Ca1 O1 Se1 Zn1 (P6<sub>3</sub>mc, hexagonal) by r2SCAN meta-GGA => ε<sub>misfit</sub> on Si(111) (best match with symmetry retained) 0.3 %, minimum matching area on Si(111) within 2% lattice mismatch 13 Å², lattice mismatch strain with Si(111) for the best simple match that retains symmetry 0.3 %, misfit strain for the best simple lattice match to Si(111) 0.3 %
As1 O1 Y1 Zn1 (R-3m, rhombohedral) by r2SCAN meta-GGA => ε<sub>misfit</sub> on Si(111) (best match with symmetry retained) 2.6 %, minimum matching area on Si(111) within 2% lattice mismatch 167 Å², lattice mismatch strain with Si(111) for the best simple match that retains symmetry 2.6 %, misfit strain for the best simple lattice match to Si(111) 2.6 %
manganese arsenide (MnAs) (F-43m, cubic) by r2SCAN meta-GGA => ε<sub>misfit</sub> on Si(111) (best match with symmetry retained) 4.8 %, minimum matching area on Si(111) within 2% lattice mismatch 167 Å², lattice mismatch strain with Si(111) for the best simple match that retains symmetry 4.8 %, misfit strain for the best simple lattice match to Si(111) 4.8 %
Ni2In-type MnCoSi by r2SCAN meta-GGA => ε<sub>misfit</sub> on Si(111) (best match with symmetry retained) 2.1 %, minimum matching area on Si(111) within 2% lattice mismatch 167 Å², lattice mismatch strain with Si(111) for the best simple match that retains symmetry 2.1 %, misfit strain for the best simple lattice match to Si(111) 2.1 %